First-principles data

Q: What does a collision-limit estimate on ωB97M(2)//PBE0-D3(BJ) give for the gas-phase reaction TaCl4(O2CH) → TaCl4 + O2CH (remark: not checked against measurements)?
A: The upper-limit estimate of log10(k_∞ / s⁻¹) at T = 200 °C is -26.0, the upper-limit estimate of log10(k_∞ / s⁻¹) at T = 300 °C is -18.0 and the upper-limit estimate of log10(k_∞ / s⁻¹) at T = 400 °C is -12.4.

Q: What does a collision-limit estimate on ωB97M-V//PBE0-D3(BJ) give for the gas-phase reaction SiMe3Et → SiMe2Et + Me (remark: not checked against measurements)?
A: The upper-limit estimate of log10(k_∞ / s⁻¹) at T = 200 °C is -24.7, the upper-limit estimate of log10(k_∞ / s⁻¹) at T = 300 °C is -17.1 and the upper-limit estimate of log10(k_∞ / s⁻¹) at T = 400 °C is -11.8.

Task: estimate the a collision-limit estimate on ωB97M(2)//PBE0-D3(BJ) result for the gas-phase reaction CrBr3 → CrBr2 + Br (remark: not checked against measurements).
Answer: upper-limit estimate of log10(k_∞ / s⁻¹) at T = 200 °C -9.2, upper-limit estimate of log10(k_∞ / s⁻¹) at T = 300 °C -4.6 and upper-limit estimate of log10(k_∞ / s⁻¹) at T = 400 °C -1.4

Task: estimate the a collision-limit estimate on ωB97M(2)//PBE0-D3(BJ) result for the gas-phase reaction TaCl(NMe2)4 → TaCl(NMe2)3 + NMe2 (remark: not checked against measurements).
Answer: upper-limit estimate of log10(k_∞ / s⁻¹) at T = 200 °C -13.6, upper-limit estimate of log10(k_∞ / s⁻¹) at T = 300 °C -7.8 and upper-limit estimate of log10(k_∞ / s⁻¹) at T = 400 °C -3.7

Task: estimate the a collision-limit estimate on r²SCAN-D4//PBE0-D3(BJ) result for the gas-phase reaction Si(OH)(OMe)3 → Si(OH)(OMe)2 + OMe (remark: not checked against measurements).
Answer: upper-limit estimate of log10(k_∞ / s⁻¹) at T = 200 °C -33.5, upper-limit estimate of log10(k_∞ / s⁻¹) at T = 300 °C -24.2 and upper-limit estimate of log10(k_∞ / s⁻¹) at T = 400 °C -17.7

Task: estimate the a collision-limit estimate on PBE0-D3(BJ) result for the gas-phase reaction GaMe2(iPr) → GaMe2 + iPr (remark: not checked against measurements).
Answer: upper-limit estimate of log10(k_∞ / s⁻¹) at T = 200 °C -9.8, upper-limit estimate of log10(k_∞ / s⁻¹) at T = 300 °C -4.8 and upper-limit estimate of log10(k_∞ / s⁻¹) at T = 400 °C -1.3

Q: What does a collision-limit estimate on ωB97M-V//PBE0-D3(BJ) give for the gas-phase reaction Cu(OiPr) → Cu + OiPr (remark: not checked against measurements)?
A: The upper-limit estimate of log10(k_∞ / s⁻¹) at T = 200 °C is -12.0, the upper-limit estimate of log10(k_∞ / s⁻¹) at T = 300 °C is -7.0 and the upper-limit estimate of log10(k_∞ / s⁻¹) at T = 400 °C is -3.5.

Q: What does a collision-limit estimate on r²SCAN-D4//PBE0-D3(BJ) give for the gas-phase reaction ScCp2(OSiMe3) → ScCp2 + OSiMe3 (remark: not checked against measurements)?
A: The upper-limit estimate of log10(k_∞ / s⁻¹) at T = 200 °C is -35.4, the upper-limit estimate of log10(k_∞ / s⁻¹) at T = 300 °C is -25.8 and the upper-limit estimate of log10(k_∞ / s⁻¹) at T = 400 °C is -19.0.

Q: What does a collision-limit estimate on CCSD(T)//PBE0-D3(BJ) give for the gas-phase reaction Co(MeCp)(chd) → Co(MeCp) + chd (chd: 1,3-cyclohexadiene) (remark: not checked against measurements; a large T1 diagnostic; the program warned about an electronic state)?
A: The upper-limit estimate of log10(k_∞ / s⁻¹) at T = 200 °C is -16.9, the upper-limit estimate of log10(k_∞ / s⁻¹) at T = 300 °C is -10.3 and the upper-limit estimate of log10(k_∞ / s⁻¹) at T = 400 °C is -5.7.

Q: What does a collision-limit estimate on ωB97M-V//PBE0-D3(BJ) give for the gas-phase reaction GeH3I → GeH2I + H (remark: not checked against measurements)?
A: The upper-limit estimate of log10(k_∞ / s⁻¹) at T = 200 °C is -19.9, the upper-limit estimate of log10(k_∞ / s⁻¹) at T = 300 °C is -13.4 and the upper-limit estimate of log10(k_∞ / s⁻¹) at T = 400 °C is -8.8.

Q: What does a collision-limit estimate on r²SCAN-D4//PBE0-D3(BJ) give for the gas-phase reaction AlCpMe2 → AlMe2 + Cp (remark: not checked against measurements)?
A: The upper-limit estimate of log10(k_∞ / s⁻¹) at T = 200 °C is -15.6, the upper-limit estimate of log10(k_∞ / s⁻¹) at T = 300 °C is -9.5 and the upper-limit estimate of log10(k_∞ / s⁻¹) at T = 400 °C is -5.2.

Q: What does a collision-limit estimate on CCSD(T)//PBE0-D3(BJ) give for the gas-phase reaction GaMe2(iPr-amd) → GaMe2 + iPr-amd (iPr-amd: N,N'-diisopropylacetamidinato) (remark: not checked against measurements)?
A: The upper-limit estimate of log10(k_∞ / s⁻¹) at T = 200 °C is -26.8, the upper-limit estimate of log10(k_∞ / s⁻¹) at T = 300 °C is -18.5 and the upper-limit estimate of log10(k_∞ / s⁻¹) at T = 400 °C is -12.8.